Within r2SCAN+U, orthorhombic CuFeGaO4 (No. 74) is found to have a net magnetization of 0.00 μB per atom. monoclinic Zn3Mo2O9 (No. 11) was studied in r2SCAN+U, where its net magnetization equals 0.00 μB per atom. Within Boltzmann equation in r2SCAN, monoclinic Cu2CdGeTe2S2 (No. 5) is found to have a wave-like tunneling fraction of the lattice thermal conductivity at room temperature from the Boltzmann transport equation with r2SCAN of 2.06 %, a ratio of the largest to the smallest principal lattice thermal conductivity at room temperature calculated with r2SCAN of 1.13, a smallest principal value of the lattice thermal conductivity tensor at room temperature calculated with the r²SCAN functional of 3.46 W/(m K), a mean fractional phonon linewidth ⟨Γ/ω⟩ at room temperature from r²SCAN of 2.3 % and a Tr(κL)/3 at room temperature from DFT (r2SCAN) and the Boltzmann transport equation of 3.74 W/(m K). trigonal Li2CdO2 (No. 164) was studied in r2SCAN, where its κ_lat along the a axis at room temperature from the phonon Boltzmann equation in r2SCAN equals 7.22 W/(m K), its phonon thermal conductivity along b at room temperature from r²SCAN Boltzmann transport calculations equals 7.22 W/(m K), its lattice thermal conductivity along the c axis at room temperature (BTE, r2SCAN) equals 5.49 W/(m K), its thermal-conductivity-weighted median phonon mean free path at room temperature from r2SCAN BTE calculations equals 32.9 nm, its direction-averaged phonon thermal conductivity of the isotopically pure crystal at room temperature from the Boltzmann transport equation with r2SCAN equals 6.73 W/(m K) and its τ_4ph⁻¹/τ_tot⁻¹ for heat-carrying modes (r2SCAN-BTE, T = 300 K) equals 6.6 %.